[GGA-PBEsol] VN [P63/mmc, hexagonal]: near-Fermi-level density of states (DOS, window half-width ≈ 0.2 eV) = 0.470 states/eV per atom, average band velocity magnitude at EF = 2.744 10⁵ m/s
[SevenNet-l3i5 (machine-learned potential)] Li3Cr2Zn3 [P4mm, tetragonal], +1.5% biaxial strain in (001), no Poisson relaxation (remark: doubtful: it relaxed to a cell whose proportions differ from the given one's by over 8%): strain energy Es = 1.899 meV atom⁻¹, ⟨σ∥⟩ (tension positive) = 1.272 GPa
[GGA-PBEsol] Cu2Co3Ni3 [P-4m2, tetragonal]: near-Fermi-level density of states (DOS, window half-width ≈ 0.2 eV) = 1.335 states/eV per atom, spin polarisation in the vicinity of the Fermi level = -73.75 %, maximum local spin moment = 1.672 μ_B
[GGA-PBEsol] RbBaInP2 [P-4m2, tetragonal]: volume per atom = 39.0 Å³/atom
[GGA-PBEsol] HfWO5 [Pmn21, orthorhombic], uniaxial [100] strain of -1.5%: maximum first-shell W–neighbour separation r_max = 2.127 Å, average lateral strain = 0.427 %
[GGA-PBEsol] VTa2NbO8 [Cmm2]: E_form = -2.65 eV/atom
[GGA-PBE] MnBr2, 2D sheet, in-plane εxx = εyy = +0.5%: electron affinity = 4.43 eV
[GGA-PBEsol] PtSn4 [Ccce, orthorhombic], biaxially strained by -2% in the (001) plane: near-Fermi-level density of states (DOS, window half-width ≈ 0.2 eV) = 0.282 states/eV per atom, strain energy Es = 8.904 meV atom⁻¹, ⟨σ∥⟩ (tension positive) = -3.343 GPa
[GGA-PBEsol] Li2W3O9 [P-3m1]: E_form = -2.21 eV/atom
[r²SCAN] Ge2VSbS5 [P3m1, trigonal]: total magnetic moment per atom = 0.22 Bohr magnetons per atom
[PET-OMat-S (machine-learned potential)] Ru2CuNi [Pmmm]: lowest optical phonon frequency at Γ (imaginary shown as negative) = 106.3 cm^-1
[PET-MAD-S 1.6 (machine-learned potential)] TiAl3-type NbGa3 (remark: without LO-TO splitting): highest optical phonon frequency at Γ = 243 cm^-1
[GGA-PBEsol] HgZnSe2 [P3m1, trigonal], uniaxial [0001] strain of -1% (remark: without LO-TO splitting): highest optical phonon frequency at Γ = 211 cm^-1
[GW (G0W0 from PBE)] Al3PAs2 [P3m1, trigonal], under +3% shear between [11-20] and [0001]: calculated energy band gap = 1.88 eV
[GGA-PBEsol] monoclinic CsHSO4, uniaxial [100] strain of -1.6%: calculated energy band gap = 5.70 eV
[r²SCAN] Li5BiO [F-43m]: directionally averaged hole effective mass (harmonic mean) = 0.188 m₀